PBEsol ΔSCF on HSE06 geometries gives an O atom (bonded to 3 Si at 1.78 to 1.92 Å; 4.4 Å from the defect's centre; 1.7 Å into the amorphous SiO2 from the interface) at an O vacancy (charge +2; 5.2 Å into the amorphous SiO2 from the interface) in a stack of SiO2/Si3N4 interface (remark: atoms' shifts narrowly missed their lab check; one small model of the interface) a final-state (screening) part of the O 1s shift (relative to the same atom without the defect) of -0.42 eV.